Simulation summary

Formula  Space group  Case  Method  Remark  top zone-centre optical mode [1/cm]
monoclinic Cd3Zn2Se4Te  #8  at a pressure of 6 GPa  r2SCAN  without LO-TO splitting  250
ZnHfN2  P3m1  -  PBEsol  without LO-TO splitting  702